DFT results

Zn2SnGeN4 (space group I-4), temperature: 300 by r²SCAN → lattice thermal conductivity along the c axis at room temperature (BTE, r2SCAN) 47.70 W/mK